Calculated properties

LAK ΔSCF on r2SCAN geometries predicts that an O atom (neighbours Zn at 1.93 Å (which has 4 O), Zn at 1.99 Å (5 O), Zn at 2.03 Å (6 O), In at 2.09 Å (5 O)) in a-InGaZnO4 (cooling rate 270 K/ps) (quenched, defect-free, sample ID 7) (remark: not checked against measurements; a learned potential made the glass) has an O 1s binding energy relative to the average for oxygen in the defect-free film of -0.14 eV.